Crystal	System	Method	Remark	Absorption cross-section at the only O K-edge peak [Mb]
a-InGaZnO4 (low density, 5.53 g/cc)	mean spectrum of 8 random O atoms, quenched, defect-free, sample ID 1, 1 eV broadening applied, energy calibrant: measured ZnO peak	LAK with a full core hole on r²SCAN geometries	not checked against measurements; a learned potential made the glass	0.91